DFT results

Calculations on scandium monoselenide (100) (Fm3̄m) on top of Nb₃Te₄(101̄0) (P6₃/m) with r2SCAN+rVV10 yield a shortest film–substrate distance of 2.63 Å.

Calculations on P63mc AlN(10-10) on Fd-3m C(100), fit 3 with r2SCAN+rVV10 yield a shortest film–substrate distance of 1.31 Å.